crystal & system & method & remark & result \\
\hline
•As≡Ga3 dangling bond with an added Cl, near the interface of HfO$_{2}$ on GaAs(110) & 1.1 Å into the GaAs from interface 2, the lower (110) face of GaAs against HfO2 & HISS & one site in one model; the site was built around H, so may be tight; a lower structure may be missing; the passivant also bonds to other atoms; a nearby site is lower; a lower state of another sort isn't counted; not checked against measurements & chlorine binding energy (positive when bound, relative to the free atom) for a charge-conserving reaction at q = 0 2.30 eV \\
a C dangling bond (backed by three Si) with added Cl near the interface of Al2O3 on 4H-SiC(0001) & 1.0 Å into the 4H-SiC from interface 2, the C face, (000-1), of 4H-SiC against Al2O3 & HISS & one site in one model; the site was built around H, so may be tight; a lower structure may be missing; includes a wider rearrangement of the stack; involves a charge that breaks a bond of the interface's own; not checked against measurements & Cl binding energy E$_{b}$ (free-atom reference, positive if bound, E$_{F}$ at 4H-SiC midgap) 3.41 eV \\
a C dangling bond (backed by three Si, a C adatom over a second-layer C) with added Cl near the interface of SiO2 on the polar faces of 4H-SiC & 0.4 Å into the amorphous SiO2 from interface 1, the Si face, (0001), of 4H-SiC against SiO2 & HISS & one site in one model; the site was built around H, so may be tight; a lower structure may be missing; a nearby site is lower; a lower state of another sort isn't counted; not checked against measurements & chlorine binding energy (positive when bound, relative to the free atom) for a charge-conserving reaction at q = +1 0.35 eV \\
a Ge dangling bond (backed by two Si and one Ge) with added Cl near the interface of SiO2 on relaxed Si0.5Ge0.5(001) & 1.4 Å into the Si0.5Ge0.5 from interface 1 & HISS & one site in one model; the site was built around H, so may be tight; a lower structure may be missing; not checked against measurements & chlorine binding energy (positive when bound, relative to the free atom) for a charge-conserving reaction at q = 0 2.86 eV; chlorine binding energy referenced to the free atom (Fermi energy at the Si$_{0.5}$Ge$_{0.5}$ valence-band maximum, positive if favourable) 2.72 eV; energy cost of removing the bound Cl as a free atom with E$_{F}$ at mid-gap of Si$_{0.5}$Ge$_{0.5}$ 2.86 eV; Cl binding energy relative to the gas-phase atom (positive when bound, electron chemical potential at the Si$_{0.5}$Ge$_{0.5}$ CBM) 2.57 eV \\